Computed values

Task: estimate the r2SCAN+D4 result for rhombohedral Sb$_{4}$S$_{3}$ [R-3m, #166].
Answer: volume per atom 26.7 Å3/atom

Task: estimate the r2SCAN+rVV10 result for orthorhombic KTa$_{2}$S$_{4}$ [Imm2, #44] (treated as non-magnetic).
Answer: formation enthalpy -1.40 eV per atom

Q: What does r2SCAN meta-GGA give for tetragonal AgBiOTe [P4/nmm, #129]?
A: The volume per atom is 21.2 Å3/atom.

Q: What does r2SCAN meta-GGA give for a (112)-oriented surface of tetragonal PrPaO$_{4}$ [I4$_{1}$/amd, #141]?
A: The surface formation energy is 0.82 J/m².

Experiment gives SiTe (amorphous) an optical gap of 1.24 eV (mobility edge to mobility edge transition, pump-probe reflectivity).
Q: What does G0W0 from r2SCAN give for SiTe [Cmc21]?
A: The calculated fundamental band gap from G₀W₀ is 1.13 eV.

Q: What does HSE06 hybrid DFT give for trigonal Cs$_{2}$SnF$_{6}$ [P-3m1, #164]?
A: The calculated bandgap is 8.05 eV.

Q: What does r2SCAN+U give for triclinic Ca$_{3}$Co$_{16}$GaO$_{32}$ [P1, #1]?
A: The formation enthalpy is -1.37 eV per atom.

Task: estimate the r2SCAN meta-GGA result for Pd32C [P-43m] (no spin).
Answer: ρ$_{calc}$ 11.61 g/cm^3, cohesive energy 4.16 eV per atom and DOS at the Fermi level 1.943 per eV per atom

Q: What does revTPSS give for Mn3Al4 [Immm]?
A: The largest site-resolved magnetic moment is 2.40 μB, the saturation magnetic polarisation J$_{s}$ is 0.00 T, the magnitude of the spin polarization at the Fermi level is 0.00 % and the min(E$_{non}$-FM) − E$_{FM}$ is -21 meV per magnetic atom.

Task: estimate the DFT (PBEsol) result for a (111)-oriented surface of orthorhombic ThGe$_{2}$ [Cmmm, #65].
Answer: surface formation energy 1.12 J/m²

Task: estimate the r2SCAN+rVV10 result for scheelite-type AgReO$_{4}$.
Answer: net magnetization 0.00 Bohr magnetons per atom

Task: estimate the r2SCAN meta-GGA result for orthorhombic Bi$_{2}$O$_{2}$S [Pnnm, #58].
Answer: formation enthalpy -1.04 eV per atom

Task: estimate the r2SCAN meta-GGA result for hexagonal WNiP [P-62m, #189].
Answer: elastic shear modulus 92 GPa and Young's modulus 249 GPa

Task: estimate the r2SCAN meta-GGA result for orthorhombic Ni$_{8}$ZnSi$_{2}$ [Immm, #71].
Answer: B$_{0}$ 204 GPa

Task: estimate the r2SCAN+rVV10 result for hexagonal Sc$_{10}$Sb$_{3}$Te$_{3}$ [P-62m, #189].
Answer: volume per atom 22.6 Å3/atom

Task: estimate the HSE06 hybrid DFT result for orthorhombic LaScO3 [Pnma].
Answer: formation enthalpy -3.68 eV per atom

Task: estimate the r2SCAN meta-GGA result for a (21-31)-oriented surface of hexagonal YMgAu [P-62m, #189].
Answer: surface formation energy 1.16 J/m²

Q: What does r2SCAN meta-GGA give for monoclinic Ho$_{4}$Ni$_{10}$In$_{21}$ [C2/m, #12]?
A: The formation enthalpy is -0.34 eV per atom.

Task: estimate the r2SCAN meta-GGA result for hexagonal ScZrSn [P6$_{3}$/mmc, #194].
Answer: ρ$_{calc}$ 6.40 g/cm^3, decomposition energy ΔE$_{d}$ (compound minus competing phases) 44 meV/atom, cohesive energy 4.91 eV per atom and DOS at the Fermi level 0.98 per eV per atom

Q: What does r2SCAN meta-GGA give for orthorhombic V$_{4}$W$_{3}$Al [Pmmm, #47]?
A: The formation enthalpy is -0.13 eV per atom.

Q: What does RPA, on RPBE's structures give for a (001)-oriented surface of tetragonal Nb$_{3}$Ru$_{4}$Zn [P4/mmm, #123]?
A: The RPA adsorption energy of CO is -1.56 eV.

Task: estimate the HSE06, as a correction to r2SCAN result for a (001)-oriented surface of orthorhombic SrV$_{2}$O$_{6}$ [Pnma, #62].
Answer: E$_{vac}$ − E$_{C}$ (HSE06) 3.75 eV and HSE06-calculated ionization energy (IE) 8.24 eV

Task: estimate the r2SCAN+rVV10 result for orthorhombic BaIn$_{2}$Te$_{2}$Se$_{2}$ [F222, #22].
Answer: net magnetization 0.00 Bohr magnetons per atom

Task: estimate the r2SCAN meta-GGA result for a (110)-oriented surface of orthorhombic TmCoGe$_{2}$ [Cmcm, #63] (treated as non-magnetic).
Answer: WF 3.64 eV